Simulation summary

## SrAlSnH (P3m1, no. 156), (11-20) facet, 4.5 Å thin film
r²SCAN results
electron affinity χ: 3.3 eV

## chalcopyrite silver aluminum diselenide, (110) facet, 4.3 Å thin film
PBEsol results
electron affinity χ: 3.6 eV

## HCdOCl (P6₃mc, no. 186), (11-20) facet, 3.7 Å thin film
LDA results
electron affinity χ: 4.4 eV

## AlCl3 (C2/m), sheet, 3 layers
HSE06@PBE results
electron affinity χ: 2.1 eV

## ordered BiSbSe₀.₅Te₂.₅ (P2/m, no. 10), 2D form, 2L
LDA results
electron affinity χ: 4.5 eV

## Pb2SnSe3 (P-3m1), (11-20) surface, 4.3 Å film
HSE06 results
electron affinity χ: 3.1 eV

## In3GaN4 (Cm), (010) surface, 7.0 Å film
PBEsol+D3(BJ) results
electron affinity χ: 4.7 eV

## KMgSb (P4/nmm, no. 129), (100) facet, 4.8 Å thin film
HSE06@PBE results
electron affinity χ: 1.9 eV

## ordered Bi₂S₀.₅Se₂.₅ (Pm, no. 6), 2D form, 2L
PBE+D3(BJ) results
remark: doubtful
electron affinity χ: 5.0 eV

## CdPTe3 (R-3), sheet, 1 layer
PBE results
electron affinity χ: 4.2 eV

## In₃PAs₂ (Imm2, no. 44), (100) facet, 8.5 Å thin film
AM05 results
electron affinity χ: 3.9 eV

## ordered YSc₀.₅In₀.₅N₂ (I4/mmm, no. 139), (100) facet, 4.8 Å thin film
PBE results
electron affinity χ: 2.8 eV